crystal	space group	case	lab value	theory	remark	result
Cu2BrI	P3m1	-	-	SevenNet-0 (machine-learned potential)	-	V/N 26 Å³ per atom
ordered GaTe₀.₅Se₀.₅	P3̄m1	nanosheet, 1 ML	-	PBE+D3(BJ)	doubtful	valence band maximum below the vacuum level 5.1 eV
(110)-oriented PbSnO₂ surface	Imma	d_slab = 7.9 Å	-	PBE	-	surface energy γ 0.4 J m-2
W₂Co₅Mo	Cmmm	-	-	MACE-MPA-0 (machine-learned potential)	-	V/N 12 Å³ per atom
(110)-oriented SiCO₄ surface	C222₁	d_slab = 13.3 Å	-	PBE0@PBE	-	computed direct band gap 5.962 eV
hcp Sc	P63/mmc	(10-10) surface, 5.7 Å film	-	PET-MAD-S 1.6 (machine-learned potential)	-	surface energy γ 1.3 J m-2
LiCrO2	C2/m	F substituting for O, 1 in 16	-	PBE	-	total spin moment m_s of the cell 1 μ_B; largest on-site spin moment 2.509 μ_B
AuInO₂	R3̄m	Auᵢ⁰, 28-site supercell, all Δμ = 0 relative to the elemental phases	-	LDA	doubtful: it includes the strain energy of another functional's geometry	E_f 2.1 eV
GeBiSbTe₄	Pm	nanosheet, 1 ML	bulk GeBiSbTe4 (trigonal, R-3m): band gap 0.2 eV	r²SCAN	-	computed band gap E_g 0.6 eV
KO₃Br	-	(112̄0)-oriented film, ≈12 Å thick, O → Se substitution at the outermost O sites	-	PBE0@PBE	-	CBM depth below vacuum 2.8 eV
Ti2HfCN2	P-3m1	-	-	PBEsol	-	V/N 10 Å³ per atom
(112̄0)-oriented SbBN₂ surface	R3m	d_slab = 5.8 Å	-	PBEsol	doubtful: the cells may differ in a second way, such as a distortion that only some of them made, so their differences needn't come from the stated change	valence band maximum below the vacuum level 4.8 eV